Calculated properties

Task: estimate the PBE+D3 result for MgHg2ZnS4 [P3m1].
Answer: hole mass (harmonic mean over directions) 0.331 m_e

Q: What does PBE give for ZnCd₂Te₃ [Cmc2₁]?
A: The hole mass (harmonic mean over directions) is 0.177 m_e.

Task: estimate the GLLB-SC result for Hf₂ScRbO₆ [Amm2].
Answer: hole mass (harmonic mean over directions) 2.193 m_e

Q: What does PBE give for CdZnGe₂O₆ [R3] (remark: doubtful)?
A: The hole mass (harmonic mean over directions) is 2.885 m_e.

Task: estimate the r2SCAN result for Mg2ZrTiO6 [I4/m] (remark: doubtful).
Answer: hole mass (harmonic mean over directions) 0.862 m_e

Task: estimate the PBEsol result for Si₂CO₆ [C222] (remark: doubtful).
Answer: hole mass (harmonic mean over directions) 2.442 m_e

Task: estimate the revTPSS result for La3Y3TaNbO14 [P1].
Answer: hole mass (harmonic mean over directions) 1.904 m_e

Q: What does r2SCAN give for TiPbBa₂O₆ [P4/mmm] (external pressure of 8 GPa)?
A: The hole mass (harmonic mean over directions) is 1.221 m_e.

Q: What does PBE give for InSc₃YN₅ [Cm]?
A: The hole mass (harmonic mean over directions) is 0.524 m_e.

Q: What does GLLB-SC give for ordered GeS₀.₅Se₀.₅ [P2₁/m] (ε_[100] = -2.4%, uniaxial)?
A: The hole mass (harmonic mean over directions) is 0.567 m_e.

Task: estimate the PBEsol result for TiO2 [P3221] (+0.8% uniaxial strain along [1-100]) (remark: doubtful).
Answer: hole mass (harmonic mean over directions) 1.685 m_e
Measurements on unstrained TiO2 (anatase, I41/amd) find a hole mass of 0.8 m_e (298 K).

Q: What does PBEsol give for NbTaNa₂O₆ [P4/m] (remark: doubtful)?
A: The hole mass (harmonic mean over directions) is 1.646 m_e.

Q: What does r2SCAN give for Sn₂ZrPb₃O₉ [Pmm2]?
A: The hole mass (harmonic mean over directions) is 0.779 m_e.

Q: What does PBE+D3(BJ) give for Al₂GaInO₆ [R3] (under biaxial strain of -2.4% in the (0001) plane) (remark: doubtful)?
A: The hole mass (harmonic mean over directions) is 2.744 m_e.

Q: What does PBE give for Rb₂Te (rubidium telluride) [P6₃/mmc]?
A: The hole mass (harmonic mean over directions) is 0.459 m_e.

Task: estimate the r²SCAN+rVV10 result for AlGe₂TaO₆ [Fm3̄m] (external pressure of 7.5 GPa).
Answer: hole mass (harmonic mean over directions) 0.419 m_e

Task: estimate the PBE result for GeZrO₄ [R3̄m].
Answer: hole mass (harmonic mean over directions) 0.973 m_e

Q: What does PBE give for Ta₂Mn₂O₇ [Fd3̄m] (remark: not the ground state)?
A: The hole mass (harmonic mean over directions) is 1.869 m_e and the largest spin moment on one atom is 4.550 μB.

Task: estimate the PBE result for ScSrLi₃Te₄ [P4̄3m].
Answer: hole mass (harmonic mean over directions) 0.804 m_e, shear modulus (Hill average) 6.70 GPa, Young's modulus (Hill average) 18.65 GPa, elastic constant C11 40.24 GPa and elastic constant C12 22.79 GPa

Task: estimate the SCAN result for AlAgSSe [Cc] (under biaxial strain of +1.5% in the (010) plane).
Answer: hole mass (harmonic mean over directions) 0.602 m_e

Task: estimate the revTPSS result for AlIn₃Y₂N₆ [Cm].
Answer: hole mass (harmonic mean over directions) 0.697 m_e

Q: What does PBE give for a sheet of CaI₂ (calcium iodide)?
A: The hole mass (harmonic mean over directions) is 0.609 m_e.

Q: What does r2SCAN give for AlScLa₂O₆ [P4/mmm] (external pressure of 6 GPa)?
A: The hole mass (harmonic mean over directions) is 0.754 m_e.

Q: What does LDA give for InSc₆N₇ [Immm] (applied [100]–[001] shear of +2.25%) (remark: doubtful: the gap is so narrow that the bands may be inverted)?
A: The hole mass (harmonic mean over directions) is 0.436 m_e.